Simulation summary

Li2Ni2SbO6 (space group C2221) | PBE+U | net moment: 0.3 μB/atom
cubic RbNiF3 (space group Pm-3m), on the lattice of KNiF3 | r2SCAN | net moment: 0.0 μB/atom; vs expt.: unstrained RbNiF3 (6H, P63/mmc): saturation moment per atom 0.152 μB
Sb2TiAlO6 (space group Pmm2) | rev-vdW-DF2 | net moment: 0.1 μB/atom
EuBi2O4Br (space group P4/mmm), -2.4% biaxial strain in the (001) plane | PBE | net moment: 0.8 μB/atom